Cu3TaSe3S (space group R3m), neutral Ta vacancy, Ta-rich; r2SCAN; formation enthalpy: 5.64 eV
orthorhombic barium niobium oxide BaNb8O14 (space group Pbam, #55), neutral Nb vacancy (V_Nb), Wyckoff position 8i (0.12, 0.58, 0.23), Nb-rich limit; r2SCAN; formation enthalpy: 3.77 eV
cubic Al4GeS4 (space group Pa-3, #205), neutral Ge vacancy (V_Ge), Ge-rich chemical potentials; r2SCAN; formation enthalpy: 4.52 eV
BiIn3S6 (space group P21/m), neutral S vacancy, site 2e at 0.15 0.25 0.11, S-rich; r2SCAN+rVV10; formation enthalpy: 1.88 eV
Ca2Ir3Al9 (space group Cmcm), neutral Al vacancy, site 8f at 0 0.33 0.04, Al-rich; r2SCAN; formation enthalpy: 2.42 eV
triclinic ordered NiGe0.125Si0.875 (space group P-1, #2), neutral Ge vacancy (V_Ge), Ge-rich chemical potentials; r2SCAN; formation enthalpy: 1.26 eV
rhombohedral intermetallic Li5Tl2 (space group R-3m, #166), neutral Tl vacancy (V_Tl), Tl-rich chemical potentials; r2SCAN; formation enthalpy: 1.23 eV
BaBAsO5 (space group P3121), neutral B vacancy, B-rich; r2SCAN; formation enthalpy: 8.81 eV
Sc2GeTe4 (space group C2/m), neutral Te vacancy, site 4i at 0.12 0 0.46, Te-rich; r2SCAN+rVV10; formation enthalpy: 2.92 eV
orthorhombic calcium oxide CaO3 (space group Aea2, #41), neutral O vacancy (V_O), Wyckoff 4a, (x, y, z) = (0, 0, 0.47), O-rich chemical potentials; r2SCAN; formation enthalpy: 0.28 eV
triclinic bismuth nickelate, neutral Ni vacancy (V_Ni), 1h position, fractional coordinates 0.5, 0.5, 0.5, under nickel-rich conditions; r2SCAN+U; formation enthalpy: 3.38 eV
CuAu-ordered In0.5Ga0.5Sb (space group P-4m2, #115), neutral In vacancy (V_In), In-rich chemical potentials; r2SCAN+rVV10; formation enthalpy: 2.04 eV